First-principles data

[r2SCAN on r2SCAN+rVV10 geometries] amorphous-phase SiO2, one HF molecule, in the ring of 10 Si and 10 O forming one cell's limiting constriction, whose centre lies 2.34 Å from the nearest atom of the undistorted network, shortest contact 1.68 Å for H···O (remark: not checked against measurements; a learned potential made the glass): activation energy of permeability (peak of the lowest-barrier path across the glass, gas-phase reference) = 0.13 eV, migration energy Em (deepest site to the peak of the lowest-barrier path across the glass) = 0.48 eV